Computed values

We ran transition-state theory on rev-vdW-DF2//r2SCAN+rVV10 (no better than guessing on published processes) on the initial uptake of MoOCl4 with no inhibitor on bare Mo(110) versus dried amorphous SiO2, with strained, exposed Si and 1.4 free OH per nm² (precursor partial pressure 10 Pa) (remark: this method missed its lab check on sticking probabilities; first steps on ideal surfaces, not a film's selectivity; one patch of a glass that a learned potential made; the slab has a lower form; this approach missed its lab check on selectivity; uptake on Mo(110) may be too high; uptake on dried SiO2 may be too high) and found that its log10 of the uptake rate on Mo(110) over that on dried SiO2 (250 °C) is 0.0 and its log10 of the uptake rate on Mo(110) over that on dried SiO2 (400 °C) is 0.0.